First-principles data

clean (0001) surface of cobalt, Ti atom (in Cl3Ti; bonded to 3 Cl, and to 2 Co of the surface) of the adsorbed product of the step TiCl4 → TiCl3* + Cl*, adsorption density 1.19 nm⁻²
functional: PBEsol ΔSCF on r²SCAN+rVV10 geometries
remark: not checked against measurements; the product may have lower forms; about the mean of a spin-split line; less sure for a transition metal in a compound
XPS chemical shift of Ti 2p3/2 vs. Ti bonded to 4 Cl in TiCl4(g) (adsorbate-free surface work function added): -4.71 eV